Q: What does PBEsol give for LaAg2HgSi (space group I4mm)?
A: The B0 is 91 GPa.

Task: estimate the MACE-MPA-0+D3(BJ) (machine-learned potential) result for rhombohedral Ge2BiSbSe6 (space group R3).
Answer: B0 22 GPa

Task: estimate the PBEsol result for triclinic Cd4ZnHgSe6 (space group P1).
Answer: B0 54 GPa

Q: What does r2SCAN give for CdTe5 (space group P2/m)?
A: The B0 is 29 GPa.

Task: estimate the rVV10 result for monoclinic C4BiSbO6 (space group Cm).
Answer: B0 44 GPa

Task: estimate the PBEsol result for tetragonal ZrRh2Cu (space group P4/mmm).
Answer: B0 207 GPa

Task: estimate the SevenNet-0 (machine-learned potential) result for orthorhombic TiMoRuPt (space group Ama2) (remark: doubtful: the cell is unstable against strain in DFT).
Answer: B0 234 GPa

Task: estimate the PBEsol result for Ge5S3Te2 (space group C2/m).
Answer: B0 57 GPa